Simulation summary

A Gd substitutional on Ba (GdBa) in CaC2-type barium peroxide (on 1 of 8 sublattice sites) was studied in HSE06, where its calculated gap between the highest occupied and lowest unoccupied levels equals 2.921 eV, its total spin moment ms of the cell equals 6 μ_B and its largest atomic spin magnetic moment equals 6.892 μ_B.
A neutral Mo vacancy (site 2 of 2) in TiTaMo4 (Cmmm) (36-atom cell) was studied in HSE06, where its electronic DOS in a window of about ±0.4 eV centered on the Fermi energy equals 0.577 states/eV per atom.
The neutral O interstitial (O_i) in Ge2C (I41/amd, no. 141) (supercell of 30 atoms, under carbon-rich conditions) was studied in vdW-DF-cx (remark: doubtful: it includes the strain energy of another functional's geometry), where its formation energy equals -1.42 eV.
Within HISS, the (111) surface of Sc2CrH6 (Fm-3m) (7.5 Å film) is found to have an IP of 3.64 eV.
Within HSE12, a (11-20)-oriented surface of In4AlAs3Sb2 (R3m, no. 160) (8.7 Å thick film) is found to have a calculated minimum direct band gap of 1.686 eV.
Within PET-OMat-S (machine-learned potential), a (100)-oriented surface of ordered In0.75Ga0.25P (I-42m, no. 121) (8.7 Å thick film) is found to have a surface energy per unit area of 0.85 J m-2.
Within GGA-PBEsol, ScPt4Al3 (R-3m, no. 166) is found to have a calculated energy band gap of 0.00 eV.
MgCd3HgTe5 (Cm, no. 8) was studied in GGA-PBEsol, where its calculated energy band gap equals 0.57 eV.
Within GGA-PBEsol, a P substitutional on Te (PTe) (site 2 of 3) in Ba2GaTe4 (P21/m, no. 11) (on 1 of 16 sublattice sites) (remark: doubtful: the k-mesh, or the interpolation on it, may be too coarse) is found to have an electronic DOS in a window of about ±0.4 eV centered on the Fermi energy of 0.327 states/eV per atom.
Within PET-MAD-S 1.6 (machine-learned potential), InSn3 (I4/mmm) (remark: doubtful: it relaxed to a cell whose proportions differ from the given one's by over 8%; without LO-TO splitting) is found to have a highest Γ-point phonon frequency of 106 1/cm.
Within r²SCAN, a Cu substitutional on Ga (CuGa) (site 2 of 2) in beta-gallium(III) selenide (Cc, no. 9) (on 1 of 12 sublattice sites) is found to have a substitutional energy of 2.24 eV.
Within HISS, Se substituting for S (6-fold site) in Bi3TeS2 (P-3m1) (1 in 12) is found to have a calculated gap between the highest occupied and lowest unoccupied levels of 0.031 eV.
Within LDA, a sheet of AgBrCl is found to have an electronic DOS in a window of about ±0.4 eV centered on the Fermi energy of 0.790 states/eV per atom.
Within HSE06, Mo substituting for Ti (site 1 of 3) in Ti4CoCu3 (P4mm) (1 in 16) is found to have an electronic DOS in a window of about ±0.4 eV centered on the Fermi energy of 0.496 states/eV per atom.
Within PET-OMat-S (machine-learned potential), La5Ag4Sn (P4/mmm, no. 123) is found to have a polycrystalline shear modulus in the Voigt-Reuss-Hill approximation of 18.03 GPa, a Hill-averaged Young's modulus of 48.13 GPa, an elastic constant C11 of 71.71 GPa, an elastic constant C12 of 32.03 GPa, an elastic constant C13 of 40.15 GPa and an elastic constant C33 of 68.30 GPa.
A W substitutional on Fe (WFe) (8-fold site) in Fe3Al2Si3 (P-1, no. 2) (on 1 of 12 sublattice sites) was studied in MACE-MPA-0 (machine-learned potential), where its substitutional energy equals 0.94 eV.